compound; space group; method; volume per atom [Å3/atom]
SnReSe4; P-6m2; rev-vdW-DF2; 22.9